Calculated properties

- Ni deposited on Ni(111) by thermal ALD, precursor Ni(dmap)2, first co-reactant HI, second co-reactant H2, doses: 10 Pa for 2 s then 100 Pa for 10 s then 100 Pa for 10 s, with 5 s purges, dmap: 1-dimethylamino-2-propoxide: a mean-field microkinetic model on optB88-vdW//rev-vdW-DF2 (worse than guessing on published processes) (remark: this model missed its lab check; the model has no sink for the precursor's carbon, so any that stays limits growth; unlimited, CVD-like growth from an endless supply of gas, with solid C favoured) net areal density of Ni atoms added per cycle at 400 °C 50 atoms/nm²